{"formula": "GaAl3PAs3", "sg": "R3m", "case": "(11-20) surface, 10.0 Å slab", "xc": "PBE", "surface energy σ [J/m2]": 0.70}
{"formula": "WSiC2", "sg": "R3m", "case": "(11-20) surface, 6.2 Å slab", "xc": "PBE", "electron affinity (EA) [eV]": 4.58}
{"formula": "Li2TaNbO6", "sg": "R3", "xc": "r2SCAN", "theoretical band-gap energy [eV]": 4.03}
{"formula": "InGaSSe", "sg": "P-3m1", "xc": "r²SCAN+rVV10", "theoretical minimum direct band gap [eV]": 1.024}
{"formula": "In6TeSe3S2", "case": "P substitutional on S (P_{S}) in a sheet, 1/6 substitution", "xc": "PBEsol", "total magnetization of the cell [Bohr magnetons]": 1, "maximum local spin moment [Bohr magnetons]": 0.242}
{"formula": "HfSiO4 (hafnium(IV) silicate)", "sg": "I41md", "xc": "PBEsol", "remark": "doubtful: the cell and its end members may not have kept one structure", "mixing energy relative to HfO2 and SiO2 in the P42/mnm structure [meV/atom]": 163.8}
{"formula": "Mg3Zn4S3Se4", "sg": "Imm2", "xc": "PET-OMAD-S (machine-learned potential)", "bulk modulus B [GPa]": 59}
{"formula": "BiSbSe3", "sg": "R3m", "case": "sheet, 2 layers", "xc": "HSE06", "remark": "doubtful", "ionization energy [eV]": 5.71}
{"formula": "Ga2ScInO6", "sg": "R3", "xc": "r2SCAN", "electron effective mass [m₀]": 0.32}
{"formula": "TiSiO4 (titanium orthosilicate)", "sg": "Cmmm", "case": "(100) surface, 12.6 Å slab", "xc": "HSE06", "electron affinity (EA) [eV]": 5.85}
{"formula": "CuO (copper monoxide)", "sg": "P42/mmc", "case": "(101) surface, 5.0 Å slab", "xc": "PET-MAD-S 1.6 (machine-learned potential)", "surface energy σ [J/m2]": 0.67}
{"formula": "CeLaTe6", "sg": "Amm2", "case": "2D sheet, 2 monolayers", "xc": "PBE+D3(BJ)", "work function [eV]": 4.79}